Computed values

r2SCAN run on diamond (carbon), Si_{C}-H_{i} associate, charge +1, C1 symmetry, local vibrational mode: the highest of 2, an asymmetric C-H-C stretch (remark: rough, as the stretch pulls hard on its neighbours) finished: harmonic wavenumber ν̃ = 3142 cm-1, vibrational wavenumber in the harmonic approximation using a cell with 96 sites and a single k point = 3127 cm-1, harmonic wavenumber with deuterium substituted for the hydrogen atom of the defect = 2253 cm-1
PBEsol run on otherwise H-covered Si(001)-2×1, band of the antisymmetric stretch of H bonded to B and Si (mixed with the symmetric stretch of H bonded to B and Si; one mode per cell) at the reacting site after the step B2H6(g) → BH3* + BH3(g) (at the two atoms of one dimer (bare Si and bare Si)), 2.4 nm² cell (remark: the product may have lower forms) finished: band position (harmonic approximation) = 1407 cm-1